Nb₄Ti (I4/m, No. 87)
functional: r²SCAN with the coupling to phonons
Sommerfeld coefficient γ in r2SCAN: 48.43 mJ/(mol K²)

(001) Be₂Rh surface (I4/mmm, No. 139)
functional: r2SCAN
surface energy: 1.4 J/m²

lutetium borate (R3̄c, No. 167)
functional: PBE0, of the electrons alone, at long wavelengths
birefringence: 0.022
refractive index: 1.694

Be₄Cu (P2₁/m, No. 11)
functional: r2SCAN
formation energy: -0.1 eV per atom

Lu₃As₂Se (I4/mmm, No. 139)
functional: r²SCAN+rVV10
density: 9.36 g/cm³
energy above competing phases: 13 meV/atom
cohesive energy: 5.57 eV/atom
states at Fermi level: 0.23 per eV per atom

Sc₂₆ZnN₂₇ (Fm3̄m, No. 225)
functional: r2SCAN
bulk modulus: 212 GPa

Ni3Be2Si2 (R-3m), (11-20) surface, no spin
functional: r2SCAN
surface energy: 1.9 J/m²

Sn₂ZrO₆ (P3̄1m, No. 162)
functional: DD-r²SCANH with spin-orbit coupling
excess of the least direct gap over the band gap by DD-r2SCANH: 0.00 eV

Ga₂InScS₆ (P3₁, No. 144)
functional: r2SCAN
bulk modulus: 30 GPa

HfZr (R-3m), spin-orbit: if heavy
functional: Eliashberg theory (on r²SCAN's linear response, with PBEsol's spin-orbit correction)
coherence length without defects in r2SCAN, with any correction for spin-orbit coupling: 23 nm
spread of the superconducting gap over the Fermi surface in r2SCAN, with any correction for spin-orbit coupling: 22 %
product of λ and the phonons' mean square energy in r2SCAN, with any correction for spin-orbit coupling: 188 meV²

(111) Al₂MgSc surface (P4/mmm, No. 123)
functional: r2SCAN
work function: 3.9 eV

AlCdSiAs₃ (C222₁, No. 20)
functional: HSEsol
remark: without LO-TO splitting
highest zone-center phonon: 416 cm⁻¹

TiVTc2 (Fm-3m), spin-orbit: if heavy
functional: r2SCAN
phonon-limited resistivity at 300 K along the best direction in r2SCAN, with any correction for spin-orbit coupling: 9.04 μΩ cm
ratio of the highest to the lowest resistivity by direction in r2SCAN, with any correction for spin-orbit coupling: 1.00
phonon-limited resistivity at 77 K by Ziman's formula: 0.87 μΩ cm
rise of the phonon-limited resistivity with temperature at 300 K in r2SCAN, with any correction for spin-orbit coupling: 0.390 % per K
Drude lifetime of the electrons at 300 K in r2SCAN, with any correction for spin-orbit coupling: 11.6 fs
plasma energy in r2SCAN, with any correction for spin-orbit coupling: 6.83 eV

AgCa₂O₃ (Aem2, No. 39)
functional: r2SCAN
volume: 14 Å³ per atom

PdGe₂O₆ (P3̄1m, No. 162)
functional: HSE06
calculated least direct gap: 1.97 eV

AgLiSe₂ (P2₁/c, No. 14)
functional: HSE06
calculated band gap: 0.4 eV